Calculated properties

When a (101)-oriented intermetallic Sr5Ca surface in P4/mmm (13.2 Å thick) is calculated with vdW-DF2, the density of states within about 0.2 eV of the Fermi energy is 1.280 states/eV per atom.
When CaIr2Ge2 in I4/mmm is calculated with mBEEF, the density of states within about 0.4 eV of the Fermi energy is 0.281 states/eV per atom.